Computed values

[r2SCAN] Ti3Au2In3 (P-62m): absolute value of the nuclear quadrupole coupling constant of gold = 13.0 MHz, highest zero-field quadrupole resonance frequency of the Au nuclei = 7.31 MHz
[r2SCAN] TaNb₁₄Ir (Cmmm): absolute value of the nuclear quadrupole coupling constant of iridium = 57.2 MHz, highest zero-field quadrupole resonance frequency of the Ir nuclei = 30.4 MHz
[r2SCAN+rVV10] CsHgNbCl₆ (P312): absolute value of the nuclear quadrupole coupling constant of mercury = 31.6 MHz, highest zero-field quadrupole resonance frequency of the Hg nuclei = 15.8 MHz
[r2SCAN] VMoIr₂ (P4/mmm): absolute value of the nuclear quadrupole coupling constant of iridium = 101 MHz, highest zero-field quadrupole resonance frequency of the Ir nuclei = 53.4 MHz
[r2SCAN] SrIrSn (C2/m): absolute value of the nuclear quadrupole coupling constant of iridium = 518 MHz, highest zero-field quadrupole resonance frequency of the Ir nuclei = 261 MHz
[r2SCAN] LaIr2B2N (I4/mmm): absolute value of the nuclear quadrupole coupling constant of iridium = 1049 MHz, highest zero-field quadrupole resonance frequency of the Ir nuclei = 524 MHz, boron electric field gradient (Vzz) = -0.64 ×10²¹ V/m², absolute value of the nuclear quadrupole coupling constant of boron = 0.632 MHz, highest zero-field quadrupole resonance frequency of the B nuclei = 0.316 MHz
[r2SCAN] Ca2Pd4AuSb3 (P-4m2): absolute value of the nuclear quadrupole coupling constant of gold = 108 MHz, highest zero-field quadrupole resonance frequency of the Au nuclei = 54.1 MHz
[r2SCAN] Ti₂IrGa₃ (P6₃/mmc): absolute value of the nuclear quadrupole coupling constant of iridium = 149 MHz, highest zero-field quadrupole resonance frequency of the Ir nuclei = 74.7 MHz
[r2SCAN] SrAuZn₂Sn (Imm2): absolute value of the nuclear quadrupole coupling constant of gold = 192 MHz, highest zero-field quadrupole resonance frequency of the Au nuclei = 103 MHz
[r2SCAN] CaPtIrO6 (P-31c): absolute value of the nuclear quadrupole coupling constant of iridium = 216 MHz, highest zero-field quadrupole resonance frequency of the Ir nuclei = 108 MHz
[r2SCAN] Ca₄IrBi (C2/c): absolute value of the nuclear quadrupole coupling constant of bismuth = 247 MHz, highest zero-field quadrupole resonance frequency of the Bi nuclei = 41.2 MHz
[r2SCAN] Sc₂IrGa₃ (P6₃/mmc): absolute value of the nuclear quadrupole coupling constant of iridium = 211 MHz, highest zero-field quadrupole resonance frequency of the Ir nuclei = 106 MHz
[r2SCAN+rVV10] BaAuI₆ (P1̄): absolute value of the nuclear quadrupole coupling constant of gold = 135 MHz, highest zero-field quadrupole resonance frequency of the Au nuclei = 69.9 MHz
[r2SCAN+rVV10] CsHg₂InBr₈ (P1̄): absolute value of the nuclear quadrupole coupling constant of mercury = 291 MHz, highest zero-field quadrupole resonance frequency of the Hg nuclei = 156 MHz
[r2SCAN] VMnIrGa (I4̄m2): absolute value of the nuclear quadrupole coupling constant of manganese = 3.70 MHz, highest zero-field quadrupole resonance frequency of the Mn nuclei = 1.11 MHz, iridium electric field gradient (Vzz) = -0.16 ×10²¹ V/m², iridium electric field gradient (EFG) asymmetry parameter = 0.00, absolute value of the nuclear quadrupole coupling constant of iridium = 3.23 MHz, highest zero-field quadrupole resonance frequency of the Ir nuclei = 1.62 MHz
[r2SCAN] Mg₂Pd₄Pt₂B (I4/mmm): absolute value of the nuclear quadrupole coupling constant of palladium = 40.1 MHz, highest zero-field quadrupole resonance frequency of the Pd nuclei = 11.8 MHz, platinum electric field gradient (Vzz) = -11.8 ×10²¹ V/m², platinum electric field gradient (EFG) asymmetry parameter = 0.00